formula & space group & system & method & computed energy band gap [eV] \\
\hline
(110) Tl₂RuCl₂Br₄ surface & C2/m & film 5.7 angstroms in thickness & PBEsol & 0.00 \\